First-principles data

Task: estimate the rev-vdW-DF2 result for PH$_3$/Cu(100), clean surface (associative (non-dissociative) adsorption at 0.99 nm⁻²).
Answer: shortest bond from adsorbate P to surface Cu 2.25 Å